Crystal  Space group  Case  Theory  Remark  Result
aqueous reaction between HF and Ge(OH)3-F that breaks the Ge–F bond  -  3 additional explicit water molecules, 1 M etchant, associative pathway, not the lowest path found  PBE0-D3(BJ)/SMD//B3LYP-D4  this method missed its lab check  activation free energy at 25 °C (largest rise from the reactants or any earlier minimum) 39.7 kJ mol⁻¹
BAs  F-43m  P on B's site at the As core of the 90° Shockley partial, Burgers vector 1/6⟨112⟩, line along ⟨110⟩, glide plane (111), core structure: glide set, with the double-period reconstruction, one defect per 13.5 Å of line  dielectric-dependent r2SCAN hybrid on r2SCAN geometries  the same calculation in r2SCAN missed its lab check in Si; the core shifts or is rebuilt, so it depends on the defects' spacing; includes the potential of a charged line, which depends on the cell; an electronic state is unsure  binding energy to the dislocation, positive if they attract, Fermi level 46% of the way up the gap, charge -2 at the core and +2 in the bulk 3.00 eV
Ge(100)-(2×1), with one Cl on each dimer atom  -  recoil ejection of Ge from the surface, kick along the outward normal to the Ge atom, which has 4 Ge-Ge bonds to the surface and lies 3.28 Å below the highest atom, 1.28 nm² cell at 0 K, one trajectory after a recoil of 10.42 eV  r2SCAN molecular dynamics  -  PE gain (t = 9.99 fs) 1.20 eV; PE gain (t = 21.59 fs) 3.18 eV; PE gain (t = 34.85 fs) 3.88 eV; PE gain (t = 49.47 fs) 4.62 eV; PE gain (t = 65.48 fs) 5.10 eV; PE gain (t = 82.36 fs) 5.41 eV
added Ir atom in a-Nb2O5  -  averaged over cells with only the lowest-energy site of each counted  PBEsol on r2SCAN geometries  not checked against measurements; a learned potential made the glass; a charge between them is left out, as it didn't stay on the guest  trap level Et − Ev (+1/-1) 2.44 eV